crystal & symmetry & case & theory & computed band gap [eV] \\
\hline
ZrTi$_3$Si$_4$ & Pm & - & LDA & 0.00 \\
PdNi$_6$Cu$_2$Sn$_3$ & P$\bar{3}$m1 & under 1.5 GPa & PBEsol & 0.00 \\